Computed values

The W-S pair (W on Cu's site and S on Cu's site) in Cu in Fm-3m (108-site supercell, 5.02 Å apart, on lattice sites 5.05 Å apart, sharing 1 host neighbour) was studied in DFT (r2SCAN), where its closest S-Cu contact equals 2.46 angstrom and its displacement of S from the ideal lattice site equals 0.05 angstrom.